First-principles data

Zr4ZnInC2 (zirconium zinc indium carbide) in No. 187
functional: BEEF-vdW
density of states within about 0.2 eV of the Fermi level: 0.686 states/eV per atom

Hf5RuRh4 intermetallic, thin (110)-oriented layer, thickness ~9 Å, Cu replacing the outermost Rh atoms
functional: HISS
density of states within about 0.2 eV of the Fermi level: 0.775 states/eV per atom